compound; symmetry; method; result
CuRh₂Sc; P4/mmm, #123; r2SCAN; "Sc local moment -0.04 Bohr magnetons; Rh local moment 0.29 Bohr magnetons; Cu local moment 0.10 Bohr magnetons"
CoMoNi₆; Amm2, #38; r2SCAN; "Mo local moment -0.22 Bohr magnetons; Co local moment 1.65 Bohr magnetons"
CuNiCo4S8; F-43m; r2SCAN; Co local moment 0.00 Bohr magnetons
AlFe₃Ni₁₂; P4/mmm, #123; r2SCAN; Al local moment -0.04 Bohr magnetons
Ga₂La₅Te; I4/mcm, #140; r2SCAN; Ga local moment -0.04 Bohr magnetons
Ba₂IrO₆Th; Fm-3m, #225; r2SCAN; "Ir local moment 0.48 Bohr magnetons; O local moment 0.05 Bohr magnetons"
Ba3CuFe2O9; C2/m; r²SCAN+U; "Cu local moment 0.44 Bohr magnetons; Fe local moment 3.18 Bohr magnetons"
CsYbGaTe3; Cmcm; r²SCAN+rVV10; Yb local moment 0.21 Bohr magnetons
Rb2CuClF3; Aea2; r²SCAN+U; "Cu local moment 0.75 Bohr magnetons; Cl local moment 0.05 Bohr magnetons"
Cs₂F₁₂Mg₃V; C2/m, #12; r²SCAN+U; V local moment 0.79 Bohr magnetons
MnVZr; Imma, #74; r2SCAN; "Zr local moment -0.45 Bohr magnetons; V local moment -1.51 Bohr magnetons; Mn local moment 2.88 Bohr magnetons"
Ce₂S₃Se₃U; P-62m, #189; r2SCAN; "Ce local moment 0.56 Bohr magnetons; U local moment 1.47 Bohr magnetons; Se local moment -0.10 Bohr magnetons; S local moment -0.12 Bohr magnetons"
AmBa₂CoCu₂O₇; Pmmm, #47; r²SCAN+U; "Cu local moment -0.15 Bohr magnetons; Co local moment 2.00 Bohr magnetons; Am local moment 5.20 Bohr magnetons"
BaMg₂PdZn; P4/mmm, #123; r2SCAN; "Ba local moment 0.09 Bohr magnetons; Pd local moment 0.04 Bohr magnetons"
Br₅NaPuRb₂; Cmc2₁, #36; r²SCAN+U; Pu local moment 5.59 Bohr magnetons
Ba₇F₃₄Fe₆Mn; C2/m, #12; r²SCAN+U; Mn local moment -4.15 Bohr magnetons
ordered TiTa₀.₅Nb₀.₅; Cmcm, #63; r2SCAN; Ti local moment 0.77 Bohr magnetons
F₆KOsRb; P312, #149; r2SCAN; Os local moment 1.03 Bohr magnetons
K3CeU2S6; C2/m; r²SCAN+rVV10; "Ce local moment 1.08 Bohr magnetons; U local moment 2.54 Bohr magnetons"
WMo2MnB4; Amm2; r2SCAN; "W local moment -0.10 Bohr magnetons; Mn local moment 2.63 Bohr magnetons"
Ca₂Gd₂MnNiO₈; Cm, #8; r²SCAN+U; "Ni local moment 1.62 Bohr magnetons; Mn local moment 2.66 Bohr magnetons"
Co₄Rh; I4/m, #87; r2SCAN; "Co local moment 2.12 Bohr magnetons; Rh local moment 0.91 Bohr magnetons"
AlFePu; C2/m, #12; r2SCAN; "Pu local moment 4.39 Bohr magnetons; Fe local moment -2.09 Bohr magnetons; Al local moment -0.03 Bohr magnetons"
FeRu₂(CO)₆Cl₆·2H₂O; P2₁/c, #14; r²SCAN+U+rVV10; Fe local moment 3.46 Bohr magnetons